LaRh2Si2 (I4/mmm): theory against experiment

Debye temperature: measured: 330 K | calculated: DFT (r2SCAN) 420 K; PET-OMAD-S (machine-learned potential) 399 K; DFT-PBEsol 426.7 K